Crystal & Space group & Case & Functional & Remark & Result \\
\hline
PbZnSeTe & P3m1 & - & GGA-PBE & - & average electron effective mass 0.32 m₀ \\
Fe3Co4 & R-3m & - & MEAM (force field) & without LO-TO splitting & ω_max(Γ) 473 cm^-1 \\
CdSn₃Zn₂O₆ & No. 99 & - & r2SCAN+rVV10 & - & average volume per atom 16.6 Å³ per atom \\
NaS & P63/mmc & - & GGA-PBE & - & density of states N(E) averaged over approximately EF ± 0.2 eV 2.031 states/eV per atom; mean Fermi velocity ⟨vF⟩ 1.236 10⁵ m/s; total energy with respect to the P6̄2m structure 590.7 meV atom⁻¹ \\
Al₄TeSeS₂ & No. 156 & under uniaxial strain of +2% in the [112̄0] direction & MACE-MPA-0+D3(BJ) (machine-learned potential) & - & ΔE vs. the undeformed cell 1.548 meV atom⁻¹; applied uniaxial stress (σ > 0 for tension) 0.981 GPa \\
wurtzite MgTe & P63mc & - & GGA-PBEsol & without LO-TO splitting & ω_max(Γ) 261 cm^-1 \\
GaBP₂ & No. 115 & - & r2SCAN+D3(BJ) & - & average volume per atom 15.6 Å³ per atom \\
Sr2ZrSnO6 & I4/m & - & GGA-PBEsol & - & mass per unit volume 5.948 g/cc; average nearest-neighbour interatomic distance 2.165 Å; lattice constant a 5.710 Å; length of lattice vector c 8.240 Å; ⟨d⟩ from the Zr site to its 6 NNs 2.070 Å \\